{"formula": "Ga3AlS6", "sg": "Cm", "xc": "optB86b-vdW", "calculated minimum direct band gap [eV]": 1.179}
{"formula": "Sn1 Ti2", "sg": "#194", "case": "(11-20) surface, 4.7 Å slab", "xc": "DFT-PBEsol", "work function Φ [eV]": 4.31}
{"formula": "CsErSe3S", "sg": "Aem2", "xc": "MACE-MPA-0 (machine-learned potential)", "remark": "not the ground state", "isotropic aggregate VS [km s⁻¹]": 1.797, "θD from the mean sound velocity [K]": 194.9}
{"formula": "Ag3 Au2 In2 Pd3", "sg": "#6", "xc": "SevenNet-l3i5 (machine-learned potential)", "remark": "doubtful: the cell and its end members may not have kept one structure", "excess enthalpy over a mechanical mixture of R3m AuAg3In and R3m AuPd3In [meV atom⁻¹]": -23.09}
{"formula": "S3 Se1 Sn1 Ta1", "sg": "#6", "case": "isolated sheet, 1L", "xc": "PBE+D3(BJ)", "work function Φ [eV]": 5.36}
{"formula": "InGaAl2O6", "sg": "R3", "case": "neutral Ga vacancy, 40-atom cell", "xc": "SCAN", "calculated largest energy gap near the Fermi level [eV]": 3.106, "calculated HOMO-LUMO energy gap ΔEHL [eV]": 0.000}
{"formula": "epsilon-InSe", "sg": "P-6m2", "case": "Pb substituting for In (site 2 of 2), under +1.5% of biaxial strain in the (0001) plane, 1 in 16", "xc": "PBE+D3(BJ)", "a-axis lattice constant [angstrom]": 4.085, "unit cell dimension c [angstrom]": 16.42, "average distance from the dopant site to its 4 nearest neighbors [angstrom]": 2.861, "relative change in volume per atom [%]": 0.363}
{"formula": "Hf1 O8 Si2 Sn1", "sg": "#71", "xc": "DFT-PBEsol", "atomic volume [Å³ per atom]": 10.0}
{"formula": "Ag1 Cu1 O1", "sg": "#67", "xc": "DFT-PBE", "a-axis lattice constant [angstrom]": 6.064, "b-axis lattice constant [angstrom]": 7.430, "unit cell dimension c [angstrom]": 4.219}
{"formula": "Ga1 N1", "case": "film with its surfaces parallel to the (10-10) planes, thickness ≈ 11 Å, In substituted for the outermost Ga", "xc": "r2SCAN+D3(BJ)", "VBM depth below vacuum [eV]": 4.90}
{"formula": "Sn", "sg": "#194", "case": "(0001) surface, d_slab = 23.0 Å, hydrogen termination", "xc": "DFT-PBE", "excess energy per unit surface area vs. the bulk and free H2 molecules [J m-2]": 0.373}
{"formula": "Fe3 Mn1", "sg": "#65", "xc": "optB88-vdW", "calculated energy band gap [eV]": 0.00}
{"formula": "Au1 Ga1", "sg": "#62", "case": "Si atom occupying a Ga lattice site, 12.5% Si substitution", "xc": "DFT-PBE", "remark": "doubtful: the k-mesh, or the interpolation on it, may be too coarse", "a-axis lattice constant [angstrom]": 6.420, "b-axis lattice constant [angstrom]": 3.587, "unit cell dimension c [angstrom]": 6.401}
{"formula": "S7 Se2", "sg": "#1", "xc": "PBE+D3(BJ)", "S–neighbour distance averaged over the 2 closest atoms [angstrom]": 2.138}
{"formula": "Hg1 Te2 Zn1", "sg": "#160", "case": "(11-20) surface, 4.4 Å slab", "xc": "r2SCAN+D4", "VBM depth below vacuum [eV]": 5.45}
{"formula": "In1 N2 Sc1", "sg": "#25", "xc": "DFT-PBEsol", "a-axis lattice constant [angstrom]": 3.238, "b-axis lattice constant [angstrom]": 4.586, "unit cell dimension c [angstrom]": 9.624, "density [g/cm^3]": 6.547, "mean nearest-neighbour (NN) spacing [angstrom]": 2.251, "In–neighbour distance averaged over the 6 closest atoms [angstrom]": 2.306}